| Formula | Space group | Case | Theory | Remark | Result |
|---|---|---|---|---|---|
| tetragonal Sn5STe4 | I4/mmm | - | GGA-PBE | - | mass per unit volume 6.009 g/cc; average nearest-neighbor distance 3.065 Å; unit cell dimension a 4.465 Å; length of lattice vector c 31.49 Å; average Sn-site bond length (6 nearest neighbors) 3.158 Å |
| GaAl3 | C2/m | - | GGA-PBE | - | calculated electronic band gap 0.00 eV |
| trigonal ZrSi5C6 | P3m1 | - | GGA-PBE | doubtful: it includes the strain energy of another functional's geometry | heat of formation -0.15 eV/atom |
| trigonal Si2GeSn | P3m1 | - | r²SCAN | doubtful: it includes the strain energy of another functional's geometry | heat of formation 0.13 eV/atom |
| trigonal TiVCN | P3m1 | - | GGA-PBE | - | volume 9.6 A^3/atom |
| orthorhombic Zr3NbTi4Si8 | Pmm2 | +1.6% biaxial strain in the (001) plane, other dimensions held | MACE-MPA-0 (machine-learned potential) | - | E(ε) − E(0) 9.297 meV atom⁻¹; half-trace of the in-plane stress tensor (compression negative) 5.534 GPa |
| monoclinic SnGe3O8 | C2/m | +1% uniaxial strain along [001] | LDA | - | calculated electronic band gap 1.47 eV |
| Nb2VRe | P2/m | +1% uniaxial strain along [010] | GGA-PBEsol | - | unit cell dimension a 2.740 Å; lattice parameter b 4.469 Å; length of lattice vector c 5.170 Å; mass per unit volume 11.29 g/cc; average nearest-neighbor distance 2.687 Å; minimum distance from Re to its nearest neighbors 2.691 Å |
| tetragonal CoAgCu2 | P4/mmm | at 5 GPa | GGA-PBE | - | volumetric change -3.459 % |
| orthorhombic CdCu2ZnO4 | Pmm2 | - | GGA-PBEsol | - | heat of formation -0.74 eV/atom |
| tetragonal WCrCN | I-4m2 | at 4 GPa | GGA-PBEsol | - | magnetization M 0.46 μ_B/atom |
| monoclinic Ga4P2SbAs | Cm | +2.4% biaxial strain in the (001) plane, other dimensions held | GGA-PBEsol | - | average nearest-neighbor distance 2.443 Å; minimum distance from P to its nearest neighbors 2.361 Å; distance from P to its farthest first-shell neighbor 2.481 Å |
| tetragonal Hf3ZrSi4S4 | I4mm | - | GGA-PBE | - | volume 16.9 A^3/atom |
| rock salt LaP | - | - | GGA-PBEsol | - | Voigt–Reuss–Hill shear modulus 46.63 GPa; VRH Young's modulus 116.6 GPa; C11 181.2 GPa; C12 26.35 GPa; C44 32.79 GPa; polycrystalline Poisson's ratio ν (Hill average) 0.251 |
| monoclinic Pt5Ni3Ge2Si6 | Pm | -1.2% uniaxial strain along [100] | GGA-PBE | - | DOS within ~0.4 eV of E_F 0.284 states/eV per atom; E(ε) − E(0) 1.056 meV atom⁻¹; stress along the uniaxial loading direction (positive for tension) -1.944 GPa |
| cubic PbSrHf2O6 | Fm-3m | - | LDA | - | lowest zone-centre optic mode frequency (negative when imaginary) -182.1 1/cm; mean electronic dielectric constant ε_∞ 5.575; n_avg (long-wavelength limit, mean over directions) 2.361; linear birefringence (e-ray index minus o-ray index) 0.000 |